According to DFT (r2SCAN), ZrNi2Si2 on diamond(110) has a γ$_{int}$ of 4.18 J/m2.
According to DFT (r2SCAN), the interface between RuAl and Si(110) has a γ$_{int}$ of 0.02 J/m2.
At the DFT (r2SCAN) level, LaRh3 on ZnO(0001) shows a γ$_{int}$ of -2.20 J/m2.
At the DFT (r2SCAN) level, the interface between Pd and Cd$_{2}$SeTe(110) shows a γ$_{int}$ of 0.05 J/m2.
According to DFT (r2SCAN), the interface between YPt$_{3}$ and ZnO(000-1) has a γ$_{int}$ of -1.29 J/m2.
According to DFT (r2SCAN), the interface between HfZn$_{2}$ and F-terminated diamond(100) has a γ$_{int}$ of -2.24 J/m2.
According to DFT (r2SCAN), the interface between Rh and AlSb(110) has a γ$_{int}$ of -1.02 J/m2.
According to DFT (r2SCAN), the interface between ScNi$_{2}$ and H-terminated diamond(111) has a γ$_{int}$ of 0.88 J/m2.
At the DFT (r2SCAN) level, the interface between IrSi and Si(111), with interfacial Sn shows a γ$_{int}$ of 0.93 J/m2.
According to DFT (r2SCAN), Ti on CdSe(0001) has a γ$_{int}$ of -0.97 J/m2.
According to DFT (r2SCAN), ScRh on diamond(110) has a γ$_{int}$ of 3.77 J/m2.
According to DFT (r2SCAN), the interface between HfAl$_{3}$ and 6H-SiC(000-1) has a γ$_{int}$ of 1.83 J/m2.
At the DFT (r2SCAN) level, the interface between LaCu$_{2}$ and CdTe(110) shows a γ$_{int}$ of -1.11 J/m2.
According to DFT (r2SCAN), RhO2 on InP(001) has a γ$_{int}$ of -3.59 J/m2.
At the DFT (r2SCAN) level, the interface between Y$_{3}$Au$_{2}$ and BAs(001) shows a γ$_{int}$ of -1.22 J/m2.
At the DFT (r2SCAN) level, the interface between Ni$_{3}$Sb and 4H-SiC(0001) shows a γ$_{int}$ of 1.05 J/m2.
At the DFT (r2SCAN) level, the interface between Y$_{3}$Si$_{5}$ and Si(111), with interfacial Al shows a γ$_{int}$ of 0.29 J/m2.
According to DFT (r2SCAN), the interface between Co$_{2}$Si and GaN(000-1) has a γ$_{int}$ of 2.07 J/m2.
According to DFT (r2SCAN), the interface between La$_{2}$Ni$_{3}$ and GaN(000-1) has a γ$_{int}$ of 0.23 J/m2.
According to DFT (r2SCAN), Mg2Er on 6H-SiC(000-1) has a γ$_{int}$ of 1.01 J/m2.
According to DFT (r2SCAN), the interface between MgB$_{2}$ and Ga$_{2}$AsP(001) has a γ$_{int}$ of 0.33 J/m2.
According to DFT (r2SCAN), the interface between Gd and BP(110) has a γ$_{int}$ of -2.07 J/m2.
According to DFT (r2SCAN), the interface between PdZn and α-Ga$_{2}$O$_{3}$(11-20) has a γ$_{int}$ of 1.36 J/m2.
At the DFT (r2SCAN) level, the interface between Cu$_{3}$Se$_{2}$ and Si(110) shows a γ$_{int}$ of 0.42 J/m2.